Computed values

We ran PBE+D3(BJ) on Se4WZr in #187 and found that its density ρ is 7.471 g cm⁻³, its mean NN distance is 2.611 Å, its lattice constant a is 3.455 Å, its lattice parameter c is 12.71 Å and its average Zr-site bond length (6 nearest neighbors) is 2.652 Å.

We ran PW91 on PbS2Zn in #166 (at 4 GPa) and found that its mean atomic volume is 20.2 Å3/atom.

When C2Nb3V in #156 is calculated with MACE-MPA-0 (machine-learned potential) (remark: without LO-TO splitting), the highest-frequency Γ mode without LO–TO splitting is 568 1/cm.

We ran PBE on a 2D sheet of ordered MoS1.5Se0.5 (remark: doubtful) and found that its electron affinity is 4.40 eV.

When Cd3S3SeZn in #160 is calculated with Stillinger-Weber (force field), the elastic stiffness c44 is 36.62 GPa.

When H6LaO6Y in #174 (-2.4% (0001) biaxial strain) is calculated with r2SCAN, the electron effective mass m* is 0.59 m0.

We ran HSE06 on BGaP2 in #115 and found that its calculated E_g (direct) is 1.418 eV.

We ran r²SCAN+rVV10 on Be2RuPt in P4/mmm (+3.6% shear strain between [100] and [001]) and found that its DOS near E_F (about ±0.2 eV) is 0.571 states/eV per atom and its average band velocity magnitude at E_F is 5.156 10⁵ m/s.